crystal & theory & remark & valence offset (film less substrate) [eV] & conduction offset (film less substrate) [eV] & experiment \\
\hline
GaN(11-20) (P6$_{3}$mc) with a Ga$_{2}$O$_{3}$(01-12) (R-3c) overlayer & r2SCAN+rVV10 with HSE06 band edges & - & -1.66 & -0.222 & the interface of GaN with Ga2O3: valence band offset 1 eV (GaN's edge is the higher, electron-beam evaporated Ga2O3, XPS), conduction band offset 0.1 eV (Ga2O3's edge is the higher, polycrystalline Ga2O3, by oxidation, XPS Kraut method) \\
AlInP$_{2}$(100) (P-4m2) [zincblende (110)] with a MgO(100) (Fm-3m) overlayer, coincidence cell 2 & r2SCAN+rVV10 with HSE06 band edges & - & -1.86 & 2.65 & - \\
CaPtO$_{3}$(011) (Cmcm) with a KCl(100) (Fm-3m) overlayer & r2SCAN+rVV10 with HSE06 band edges & - & -1.56 & 1.92 & - \\
Al$_{2}$O$_{3}$(0001) (R-3c) with a KDyS$_{2}$(0001) (R-3m) overlayer & r2SCAN+rVV10 with HSE06 band edges & 4f levels left out & 2.63 & -2.40 & - \\